Computed values

Crystal & Space group & Method & Remark & Result & experiment \\
\hline
ZrCo6Ge6 & P6/mmm & r2SCAN & metallic, and in good metals electrons carry most of the heat & Pugh's ductility index (B/G) 1.72; longitudinal acoustic velocity 6.21 km/s; sound velocity v$_T$ (shear mode) 3.55 km/s; mean acoustic wave velocity 3.95 km/s; θ$_D$ 501 K; glass limit of κ$_{lat}$ 1.3 W m-1 K-1 & - \\
rhombohedral Sr$_2$V(BO$_3$)$_2$ & No. 166 & r²SCAN+U shifted to the HSE06 gap & - & direct absorption onset at α = 1 μm⁻¹ 4.07 eV; calculated energy difference ΔE (absorption onset minus band gap) 1.08 eV; direct absorption onset at α = 10 μm⁻¹ 7.40 eV; direct optical absorption coefficient α at λ = 589 nm 0.00 per μm; ideal PCE at 0.5 μm absorber thickness (direct transitions only) 0.1 % & - \\
tetragonal Ac$_2$Pt$_3$GaSi$_4$ & No. 115 & r2SCAN & - & unscreened free-carrier plasma energy ħω_p 4.44 eV; minimum unscreened ħω_p over polarizations 2.19 eV; lowest volume plasmon energy E$_p$ 14.96 eV; percentage of solar radiation absorbed by an opaque slab 44 %; visible light transmittance of a 10 nm film 31 %; width of the hyperbolic region 0.00 eV & - \\
PrGa6 & P4/nbm & r2SCAN & - & absorption cross section per particle volume (C$_{abs}$/V) for a small sphere immersed in water, 400 to 700 nm 8.7 μm²/μm³; absorption cross section per particle volume (C$_{abs}$/V) for a small sphere immersed in water, 700 to 1350 nm 2.7 μm²/μm³ & - \\
monoclinic Rb$_2$InNpBr$_6$ & No. 14 & r²SCAN+rVV10 & - & net magnetic moment μ 0.40 μB per atom & - \\
hexagonal Hf$_4$AlSnC$_2$ & No. 187 & r2SCAN & - & N_5d(E$_F$) of Hf in states/(eV·Hf atom) 0.45; N_3p(E$_F$) of Al in states/(eV·Al atom) 0.16; N_5s(E$_F$) of Sn in states/(eV·Sn atom) 0.023; N_5p(E$_F$) of Sn in states/(eV·Sn atom) 0.21; N_2p(E$_F$) of C in states/(eV·C atom) 0.043 & - \\
ZnMnP2O7 & P21/c & r²SCAN+U & - & B$_0$ 123 GPa & - \\
tetragonal YZr$_4$Co$_5$ & No. 123 & r2SCAN & - & saturation magnetisation μ_0M_s 0.30 T; spin polarization ratio at the Fermi level 59 % & - \\
CaPd2In & P63/mmc & r2SCAN & - & shear modulus 31.4 GPa; Young modulus 81.8 GPa; Poisson's ratio 0.30; crystal density 7.38 g/cc; incompressibility K 65.1 GPa; elastic anisotropy index Aᵁ 0.30 & - \\
trigonal Ti$_2$Fe$_4$Al$_3$ & No. 164 & r2SCAN & - & mean Bader basin volume V$_{Bader}$ of Ti 9.5 Å^3; mean Bader basin volume V$_{Bader}$ of Fe 17.4 Å^3; mean Bader basin volume V$_{Bader}$ of Al 8.1 Å^3 & - \\
orthorhombic CoSe$_2$ & - & r2SCAN & - & C$_{44}$ 52.1 GPa; C$_{55}$ 37.0 GPa; C$_{66}$ 60.0 GPa & - \\
Yb2Pt2Pb & P4/mbm & r2SCAN & - & N_5d(E$_F$) of Yb in states/(eV·Yb atom) 0.38; N_4f(E$_F$) of Yb in states/(eV·Yb atom) 1.39; N_5d(E$_F$) of Pt in states/(eV·Pt atom) 0.33; N_6s(E$_F$) of Pb in states/(eV·Pb atom) 0.036; N_6p(E$_F$) of Pb in states/(eV·Pb atom) 0.80 & - \\
Nb4FeBi2 & I4/mcm & r2SCAN & - & DOS at E$_F$ with SOC 0.43 per eV per atom & - \\
orthorhombic LaRhO$_3$ & - & r2SCAN & - & shear modulus 63.5 GPa; Young modulus 171 GPa; Poisson's ratio 0.35; crystal density 7.68 g/cc; incompressibility K 190 GPa; elastic anisotropy index Aᵁ 1.4 & density = 7.866 g/cm³ (perovskite, from unit-cell volume) \\
tetragonal HfPt$_6$Al & No. 123 & r2SCAN & - & distance between the nearest platinum and aluminum atoms 2.76 Å; nearest-neighbour Pt–Pt distance 2.76 Å; distance between the nearest hafnium and platinum atoms 2.80 Å & - \\
trigonal Mg$_2$ZnF$_6$ & No. 164 & r2SCAN & - & E above hull 72 meV atom⁻¹; cohesive energy per atom 4.48 eV per atom; crystal density 3.75 g/cc & - \\
rhombohedral ordered NaSn$_{0.5}$Ge$_{0.5}$Br$_3$ & No. 146 & r²SCAN + SOC & - & spin splitting ΔE$_{VB}$ 12 meV; linear-in-k valence-band spin-splitting parameter 0.28 eV Å; spin-orbit-induced spin splitting in the conduction band 41 meV; k-linear conduction-band spin-splitting coefficient 0.50 eV Å & - \\
tetragonal Pd$_7$SnSb$_2$Te$_2$ & No. 139 & r2SCAN & - & absorption cross section per particle volume (C$_{abs}$/V) for a small sphere immersed in water, 400 to 700 nm 20 μm²/μm³; absorption cross section per particle volume (C$_{abs}$/V) for a small sphere immersed in water, 700 to 1350 nm 3.5 μm²/μm³ & - \\
orthorhombic La$_2$PtAu & No. 38 & r2SCAN & - & absorption cross section per particle volume (C$_{abs}$/V) for a small sphere immersed in water, 400 to 700 nm 22 μm²/μm³; absorption cross section per particle volume (C$_{abs}$/V) for a small sphere immersed in water, 700 to 1350 nm 7.5 μm²/μm³ & - \\
trigonal MgGeSe$_2$ & No. 164 & r2SCAN & - & E above hull 142 meV atom⁻¹; cohesive energy per atom 3.39 eV per atom; crystal density 4.82 g/cc & - \\
CaCu3Mn2Ru2O12 & C2/m & r²SCAN+U & - & volume per atom 10.1 A^3/atom & - \\
orthorhombic Rb$_4$BiF & No. 63 & r²SCAN+rVV10 shifted to the HSE06 gap & - & calculated energy difference ΔE (absorption onset minus band gap) 0.31 eV; direct absorption onset at α = 10 μm⁻¹ 1.68 eV; direct optical absorption coefficient α at λ = 589 nm 26 per μm; ideal PCE at 0.5 μm absorber thickness (direct transitions only) 13.8 % & - \\
triclinic C$_{11}$H$_{12}$ClN$_3$O & No. 2 & r²SCAN+rVV10 & - & size of the Cl NMR quadrupolar coupling C$_Q$ 4.18 MHz; highest NQR transition frequency for Cl 2.31 MHz & - \\
MgNiSi & I4/mmm & r2SCAN & - & resistivity–mean free path product along the worst axis 28.1 ×10⁻¹⁶ Ω m² & - \\
monoclinic ZnSc$_6$Se$_5$ & No. 12 & r2SCAN & - & 3d orbital population per Zn atom (occupied states) 9.9; occupied Zn 3d band center relative to the Fermi level -7.38 eV; 3d orbital population per Sc atom (occupied states) 2.0; occupied Sc 3d band center relative to the Fermi level -2.79 eV; 4p orbital population per Se atom (occupied states) 4.8; occupied Se 4p band center relative to the Fermi level -4.99 eV & - \\
Ge5TeSe4 & C2/m & r2SCAN & - & shear modulus 44.1 GPa; Young modulus 103 GPa; Poisson's ratio 0.17; crystal density 5.78 g/cc; incompressibility K 52.2 GPa; elastic anisotropy index Aᵁ 0.93 & - \\
monoclinic V$_3$GaAl & No. 12 & r2SCAN & - & 3d orbital population per V atom (occupied states) 3.9; occupied V 3d band center relative to the Fermi level -1.33 eV; 4s orbital population per Ga atom (occupied states) 1.1; occupied Ga 4s band center relative to the Fermi level -7.00 eV; 4p orbital population per Ga atom (occupied states) 2.5; occupied Ga 4p band center relative to the Fermi level -3.19 eV & - \\
HgZnS2 & Pmn21 & r2SCAN & - & density of states effective mass for electrons 0.13 m₀; electron effective density of states (Nc) at room temperature 1.2e+18 cm^-3; energy difference between the first and second conduction bands 1.08 eV; hole effective mass m$_h$* 0.58 m₀; density-of-states mass m$_d$* for holes 0.91 m₀; effective density of states for holes at room temperature 2.2e+19 cm^-3 & - \\
cubic Fr$_2$NaYbCl$_6$ & No. 225 & r²SCAN+rVV10 & - & mean Bader basin volume V$_{Bader}$ of Fr 41.4 Å^3; mean Bader basin volume V$_{Bader}$ of Na 8.8 Å^3; mean Bader basin volume V$_{Bader}$ of Yb 13.4 Å^3; mean Bader basin volume V$_{Bader}$ of Cl 32.6 Å^3 & - \\
orthorhombic Cu$_2$ZnSiTe$_2$S$_2$ & No. 42 & r2SCAN & - & volume per atom 22.0 A^3/atom & - \\
rhombohedral Y$_2$Fe$_4$Co$_{13}$ & No. 160 & r2SCAN & - & saturation magnetisation μ_0M_s 1.53 T; spin polarization ratio at the Fermi level -61 % & - \\
orthorhombic SrBi$_4$Ti$_4$O$_{15}$ & No. 36 & r²SCAN + SOC & - & spin splitting ΔE$_{VB}$ 9 meV; spin-orbit-induced spin splitting in the conduction band 53 meV; k-linear conduction-band spin-splitting coefficient 0.57 eV Å & - \\